Calculated properties

At the r2SCAN+D3(BJ) level, TiPt2S3Se3 (P3m1) shows a density of 7.011 g/cm³, a mean distance to the nearest neighbour of 2.457 Å, a lattice constant a of 3.571 Å, a lattice constant c of 16.54 Å and a mean distance from the Ti site to its 6 nearest neighbours of 2.554 Å.
At the r2SCAN level, Y3Cd4Al2 (C2/m) shows a density of 6.094 g/cm³, a mean distance to the nearest neighbour of 2.878 Å, a lattice constant a of 10.93 Å, a lattice constant b of 4.757 Å, a lattice constant c of 8.991 Å and a β of the conventional cell of 116.1 °.
At the r2SCAN level, Re3PtS4Te4 (R3m) shows a density of 8.233 g/cm³, a mean distance to the nearest neighbour of 2.480 Å, a lattice constant a of 6.996 Å, a lattice constant c of 19.88 Å and a mean distance from the Pt site to its 3 nearest neighbours of 2.459 Å.
At the PBEsol level, NaCl3 (R-3m) (uniaxially strained by -1% along [1-100]) shows a density of 1.843 g/cm³, a mean distance to the nearest neighbour of 2.409 Å, a shortest distance from Cl to its first shell of neighbours of 2.274 Å, a longest distance from Cl to its first shell of neighbours of 2.274 Å and a mean transverse strain of 0.425 %.
According to r2SCAN+D3(BJ), WMoS2Se2 (P3m1) has a density of 7.263 g/cm³, a mean distance to the nearest neighbour of 2.447 Å, a lattice constant a of 3.233 Å, a lattice constant c of 12.67 Å and a mean distance from the Mo site to its 6 nearest neighbours of 2.464 Å.
At the r2SCAN level, Cu2ZnPbS4 (Ama2) shows a density of 5.327 g/cm³, a mean distance to the nearest neighbour of 2.344 Å, a lattice constant a of 7.665 Å, a lattice constant b of 7.981 Å, a lattice constant c of 10.76 Å and a mean distance from the Pb site to its 4 nearest neighbours of 2.624 Å.
According to PBEsol, TiMoPdSi3 (Amm2) has a density of 6.309 g/cm³, a mean distance to the nearest neighbour of 2.473 Å, a lattice constant a of 3.552 Å, a lattice constant b of 3.335 Å, a lattice constant c of 14.87 Å and a mean distance from the Pd site to its 6 nearest neighbours of 2.571 Å.
At the PBEsol level, MgPdRuGe2 (I-4m2) shows a density of 7.367 g/cm³, a mean distance to the nearest neighbour of 2.571 Å, a lattice constant a of 4.100 Å, a lattice constant c of 10.11 Å and a mean distance from the Mg site to its 16 nearest neighbours of 3.198 Å.
At the HSE06 level, AgBC4N4 (P-43m) ((001) biaxial strain, ε = -0.8%) shows a density of 1.917 g/cm³, a mean distance to the nearest neighbour of 1.306 Å, a shortest distance from N to its first shell of neighbours of 1.151 Å, a longest distance from N to its first shell of neighbours of 1.151 Å and a strain normal to the (001) plane of 1.375 %. Experiment gives unstrained AgBC4N4 (cubic, P-43m) a density of 1.964 g/cm³ (X-ray density).
According to r2SCAN, HgMn6S7 (I-4m2) has a density of 3.903 g/cm³, a mean distance to the nearest neighbour of 2.449 Å, a lattice constant a of 4.023 Å, a lattice constant c of 39.67 Å and a mean distance from the S site to its 4 nearest neighbours of 2.461 Å.
According to r2SCAN, VZr2NbO8 (Cmm2) has a density of 5.252 g/cm³, a mean distance to the nearest neighbour of 2.007 Å, a lattice constant a of 6.723 Å, a lattice constant b of 6.783 Å, a lattice constant c of 6.300 Å and a mean distance from the Zr site to its 6 nearest neighbours of 2.100 Å.
According to r2SCAN, Sr6TaO8 (Fm-3m) (-3% biaxial strain in the (001) plane) has a density of 5.452 g/cm³, a mean distance to the nearest neighbour of 2.266 Å, a shortest distance from O to its first shell of neighbours of 2.013 Å, a longest distance from O to its first shell of neighbours of 2.598 Å and a strain normal to the (001) plane of 1.896 %.
According to HSE06+D3, C2H6Hg2O6Te2 (C2/c) (at 6 GPa) has a density of 6.950 g/cm³, a mean distance to the nearest neighbour of 1.562 Å and a mean distance from the Te site to its 3 nearest neighbours of 1.911 Å.
At the r2SCAN level, Au2Sn3Pb (P42/mcm) shows a density of 10.18 g/cm³, a mean distance to the nearest neighbour of 2.904 Å, a lattice constant a of 6.819 Å and a lattice constant c of 6.715 Å.
At the r2SCAN+D3(BJ) level, TiS2 (P63/mmc) shows a density of 3.223 g/cm³, a mean distance to the nearest neighbour of 2.435 Å, a lattice constant a of 3.331 Å, a lattice constant c of 12.01 Å and a mean distance from the S site to its 3 nearest neighbours of 2.435 Å. When TiS2 (P-3m1) is measured, the density is 3.22 g/cm³ (293 K).
At the r2SCAN level, HgSnAs (C2) shows a density of 7.920 g/cm³, a mean distance to the nearest neighbour of 2.618 Å, a lattice constant a of 7.493 Å, a lattice constant b of 7.009 Å, a lattice constant c of 7.222 Å and a β of the conventional cell of 119.3 °.
According to r2SCAN, MgNiPtIn (P4/mmm) has a density of 10.54 g/cm³, a mean distance to the nearest neighbour of 2.713 Å, a lattice constant a of 4.182 Å, a lattice constant c of 14.15 Å and a mean distance from the Ni site to its 8 nearest neighbours of 2.670 Å.
According to PBEsol, In2AsB2P5 (I-4m2) has a density of 4.482 g/cm³, a mean distance to the nearest neighbour of 2.247 Å, a lattice constant a of 3.356 Å, a lattice constant c of 31.65 Å and a mean distance from the B site to its 4 nearest neighbours of 2.000 Å.
According to PBEsol, Fe5Sn4Si (P4/mmm) has a density of 9.427 g/cm³, a mean distance to the nearest neighbour of 2.590 Å, a lattice constant a of 2.989 Å, a lattice constant c of 15.42 Å and a mean distance from the Sn site to its first shell of neighbours of 2.752 Å.
At the r2SCAN level, CuPtAgAl (F-43m) shows a density of 11.17 g/cm³, a mean distance to the nearest neighbour of 2.669 Å, a lattice constant a of 6.163 Å and a mean distance from the Cu site to its 8 nearest neighbours of 2.669 Å.
At the r2SCAN level, Zr3MoCo2Cu2 (P4mm) shows a density of 8.149 g/cm³, a mean distance to the nearest neighbour of 2.611 Å, a lattice constant a of 4.478 Å, a lattice constant c of 6.245 Å and a mean distance from the Zr site to its 14 nearest neighbours of 2.983 Å.
According to r2SCAN, SrPd2ZnAl (I-4m2) has a density of 6.528 g/cm³, a mean distance to the nearest neighbour of 2.690 Å and a mean distance from the Zn site to its 4 nearest neighbours of 2.539 Å.
At the r2SCAN level, Ga4AsTe3 (Cmmm) shows a density of 6.529 g/cm³, a mean distance to the nearest neighbour of 2.793 Å, a lattice constant a of 8.120 Å, a lattice constant b of 11.46 Å, a lattice constant c of 4.025 Å and a mean distance from the Ga site to its 6 nearest neighbours of 2.864 Å.
At the r2SCAN level, UNi2In (Fm-3m) ((001) biaxial strain, ε = +3.6%) shows a density of 11.29 g/cm³, a mean distance to the nearest neighbour of 2.824 Å, a shortest distance from Ni to its first shell of neighbours of 2.824 Å, a longest distance from Ni to its first shell of neighbours of 2.824 Å and a strain normal to the (001) plane of -2.698 %.